DFT results

LDA gives V2Cr2Mo [Amm2] (remark: doubtful: it includes the strain energy of another functional's geometry) an energy of mixing from V2Cr3 and V2Mo3 in the I4/mmm structure of 37.92 meV/atom.